Task: estimate the HSE06 on r²SCAN geometries result for an O atom (bonded to 3 In and 1 Ga; 2.90 Å from the defect) at an O vacancy with one H 3.4 Å away (charge -1; as H on metal; the missing O was bonded to 3 In and 1 Zn; the metals nearest to the vacant site are Ga at 1.6 Å, In at 1.7 Å, In at 2.4 Å, Zn at 3.0 Å and In at 3.6 Å) in a-In–Ga–Zn–O with cation ratio In:Ga:Zn = 2:1:1 (remark: such values missed their lab check; a learned potential made the glass; metals trap two of the electrons, and in HSE06 such forms are almost never as stable as charge +1).
Answer: ¹⁷O NMR quadrupolar coupling parameter C_Q 2.60 MHz

Task: estimate the DD-r²SCAN result for the P_C–Cᵢ complex in 4H-SiC (h configuration on the C sublattice, M(q = 0) = 1 μ_B, M(q = -1) = 0 μ_B) (remark: such barriers missed their lab check, and real ones can be far lower).
Answer: classical thermal barrier for electron capture from the 1D configuration-coordinate model, starting charge state 0 0.34 eV, Marcus barrier for electron capture in charge state 0 0.21 eV and E_b (Marcus), hole capture, q = -1 2.49 eV

Task: estimate the harmonic transition-state theory on optB88-vdW//rev-vdW-DF2 result for the reaction Rh(cod)(Cp)* → Rh(cod)* + (Cp)* on Rh(111) precovered with 7.6 CO per nm² (1.57 nm² cell, cod: 1,5-cyclooctadiene) (remark: the same calculation in rev-vdW-DF2 missed its lab check on clean surfaces' barriers; the path may rise further; only an estimate, as no saddle converged; may be too fast, as any rise to the separated fragments isn't counted).
Answer: log10 of the forward rate constant in s⁻¹ at 200 °C 8.9, log10 of the forward rate constant in s⁻¹ at 300 °C 9.5 and log10 of the forward rate constant in s⁻¹ at 400 °C 9.9

Q: What does rev-vdW-DF2 give for the elementary step Al(C₂H₅)₃* → Al(C₂H₅)₂* + C₂H₅* on CoAl(110) (Al/Co termination) precovered with 4.4 Cl per nm² (supercell area of 0.91 nm²) (remark: this method missed its lab check on clean surfaces' barriers; the layer rearranges into a higher form than its reference, and a lower one may exist; an adsorbed state may be short-lived; it may split as it lands; the saddle has no imaginary mode on a rigid slab)?
A: The reaction barrier measured from the adsorbed reactant is 0.21 eV.

Task: estimate the optB88-vdW//rev-vdW-DF2 result for adsorbed CCHCHCHC on Ir(100) (remark: the same calculation in rev-vdW-DF2 missed its lab check).
Answer: formation energy with CH₄(g) and H₂(g) as reference states 4.45 eV

Q: What does r²SCAN+rVV10 give for the reaction La-O + H2 → La-H + H-O of one molecule with one La-O bond in glassy La₂Si₂O₇ (at one 2.36 Å bond picked for a low transition state and for a low product, with the attacked La bonded to 7 O, and the leaving O to 3 La at angles of 109° and 110° to the bond, at the transition state) (remark: a learned potential made the glass; the attacked bond doesn't fully break)?
A: The imaginary frequency (rest of the glass fixed) is 758 1/cm, the La–O distance (attacked atom to leaving atom) is 2.54 Å, the La(attacked)–H(attacking, from the molecule) distance is 2.56 Å, the H(attacking)–H(transferred) distance is 0.99 Å and the r(leaving O···transferred H) is 1.28 Å.

Task: estimate the HSE06 hybrid DFT result for the Si_Hf–V_O complex in hafnon (HfSiO₄) (charge -1, spin 1/2, about C1 symmetry, nucleus: O with 1 Si at 1.61 Å and 1 Hf at 2.16 Å, 2.38 Å from the atom with the most spin).
Answer: integrated p spin density inside the atomic PAW sphere 0.041 electrons

Q: What does DD-PBE0 on HSE06 geometries give for the Mg_Al–Zn_Al complex in wurtzite AlN (space group P6₃mc, no. 186) (charge -1, spin 1/2, about Cs symmetry, nucleus: N with 2 Al at 1.86 Å, 1 Mg at 2.05 Å and 1 Zn at 2.11 Å, with the most spin)?
A: The isotropic part of the nitrogen-14 hyperfine tensor is 15.1 MHz, the nitrogen-14 anisotropic hyperfine parameter (A∥ − a)/2 is 30.4 MHz, the ¹⁴N NQCC is 5.77 MHz and the site spin magnetisation (Voronoi-cell integration) is 0.641 electrons.

Q: What does r2SCAN meta-GGA give for the Au_Ga defect in beta-Ga₂O₃ (space group C2/m, no. 12) (6-fold O-coordinated Ga site, mean distance 2.00 Å, total magnetic moment 1 μB for q = -1 and 0 μB for q = -2) (remark: it has rearranged away from the named sites)?
A: The configuration coordinate displacement ΔQ for the -1/-2 transition is 14.71 amu^½ Å and the maximum atomic displacement between charge states -1 and -2 is 1.00 Å.

Q: What does r²SCAN ΔSCF on r²SCAN+rVV10 geometries give for a C atom (bonded to O and Co; one of 7 alike) of intact adsorbed Co2(CO)8 on CoSi₂(111) (bare, Si-Co-Si termination) (coverage 0.91 × 10¹⁴ cm⁻²) (remark: its lab check passed, but had no case like this; at best metastable, as a reacted form is lower)?
A: The C 1s core-level binding energy (CLBE, Fermi-level reference, aligned to one measured peak) is 286.71 eV.

Task: estimate the B3LYP-D4/C-PCM result for the second transition state in the aqueous cleavage of the Ge-Ge bond of GeH-Ge at a corner of a ten-atom cage cut from germanium and capped with H, as on a (111) face (a cluster model of germanium) by HF2⁻ (3 further explicit waters, etchant at 1 mol/L, direct path with no adduct; at this point: H transfer).
Answer: length of the Ge–Ge bond to the leaving group 3.808 Å and absolute value of the imaginary frequency 1230 1/cm

Q: What does r²SCAN on HSE06 geometries give for Lu on Hf's site in monoclinic HfO2 (space group P21/c) (charge +1, spin 1, about C1 symmetry, nucleus: Hf with 7 O at 2.05 to 2.19 Å, 3.84 Å from the atom with the most spin) (remark: a lower, rearranged state exists; the isotropic part lacks core polarization)?
A: The isotropic hyperfine coupling constant of ¹⁷⁷Hf is -10.1 MHz and the axial part (A∥ − A_iso)/2 of the ¹⁷⁷Hf hyperfine tensor is 0.31 MHz.

Q: What does harmonic transition-state theory on optB88-vdW//rev-vdW-DF2 give for the W(110) surface reaction step WF₆(s) + AlH₃(s) → WF₅(s) + AlH₃F(s), with (s) denoting an adsorbed surface species (remark: the same calculation in rev-vdW-DF2 missed its lab check on barriers; an adsorbed state has a lower form, perhaps behind a barrier; the path may rise further; only an estimate, as no saddle converged)?
A: The log10 k_fwd (s⁻¹ per site, unit coverages) at 200 °C is 9.6, the log10 k_fwd (s⁻¹ per site, unit coverages) at 300 °C is 10.0 and the log10 k_fwd (s⁻¹ per site, unit coverages) at 400 °C is 10.2.

Task: estimate the LAK on r²SCAN geometries result for an O atom (bonded to 1 In and 3 Zn; 3.07 Å from the defect) at an O vacancy holding one H (charge -1; as H on metal; the missing O was bonded to 2 In and 2 Zn; nearest metals Zn at 1.9 Å, In at 2.1 Å, Zn at 2.7 Å, In at 3.0 Å and Ga at 3.2 Å) in a-In–Ga–Zn–O with cation ratio In:Ga:Zn = 1:1:2 (remark: such values missed their lab check; a learned potential made the glass; metals trap two of the electrons, and in HSE06 such forms are almost never as stable as charge +1).
Answer: ¹⁷O NMR quadrupolar coupling parameter C_Q 2.88 MHz

Q: What does LAK on r²SCAN geometries give for InP (F-43m) at a substitutional Ti doping level of 6.1×10²⁰ cm⁻³ (In-site dopant fraction x = 3.12%) (neutral dopant superlattice, lattice fixed at the undoped r2SCAN+rVV10 value, -42m site, without SOC) (remark: not checked against measurements; another form is close in energy, and other methods may prefer it; other states lie between the host-like edges)?
A: The theoretical energy gap change due to doping, between the band edges of host character is 0.140 eV.

Task: estimate the DFT (PBEsol) result for adsorbed atomic C on the (110) surface of NiAl (space group Pm-3m) (unreconstructed, with the step along [1-11], on the vicinal (5 4 -1) surface with terraces 10.5 Å wide, one C per 9.9 Å of step, with C at the step, bonded to 1 Ni of the step's edge, 1 Ni of the terrace, 1 Al of the step's edge and 1 Al of the terrace) (remark: not checked against measurements).
Answer: E − E(most stable terrace site) 0.12 eV